First-principles data

HSE run on RuIn2BiO8 [Cmmm], neutral Ru-on-In antisite, 24-atom cell (remark: doubtful: the cells may be in different spin or electronic states, so their differences needn't come from the stated change) finished: net spin moment of the cell = 7 μB, largest spin moment on one atom = 1.816 μB
GGA-PBEsol run on Cu2CdSiS4 [Pmn2_1, orthorhombic], Rh_{Cu}, 1/8 substitution finished: net spin moment of the cell = 2 μB, largest spin moment on one atom = 0.952 μB
mBEEF run on BiSeBr, neutral V_{Bi} in a sheet, supercell size: 36 atoms finished: net spin moment of the cell = 3 μB, largest spin moment on one atom = 0.498 μB
GGA-PBEsol run on NaCuMnSe2 [Cm, monoclinic], neutral Se_{Cu}, supercell size: 30 atoms finished: net spin moment of the cell = 1 μB, largest spin moment on one atom = 3.944 μB
DFT-LDA run on CdZn5Se6 [C222, orthorhombic], Fe_{Zn} (site 1 of 3), 1/10 substitution finished: net spin moment of the cell = 4.028 μB, largest spin moment on one atom = 3.101 μB
HISS run on MnCr2TeO8 [Cmmm, orthorhombic], neutral V_{O} (next to 2 Cr and 1 Mn), supercell size: 24 atoms (remark: not the ground state) finished: net spin moment of the cell = 18 μB, largest spin moment on one atom = 3.365 μB
r²SCAN run on HfGeO4 [C2/c, monoclinic], Na_{Hf}, 1/4 substitution finished: net spin moment of the cell = 3 μB, largest spin moment on one atom = 0.572 μB
GGA-PBEsol run on tilasite (CaMgAsO4F), Sn_{As}, 1/4 substitution finished: net spin moment of the cell = 1 μB, largest spin moment on one atom = 0.431 μB